Simulation summary

Calculations on Va_{C}[0] in SnSi3CGe3 (space group No. 25) (32-site supercell) with r²SCAN yield an average outward relaxation of the first-neighbor shell around the defect of -0.095 Å and a largest displacement of a host atom of 0.639 Å.

Calculations on Va_{W}[0] (site 3 of 3) in Hf3Ti2W3C4 (space group No. 156) (48-site supercell) with r²SCAN yield an average outward relaxation of the first-neighbor shell around the defect of 0.041 Å and a largest displacement of a host atom of 0.192 Å.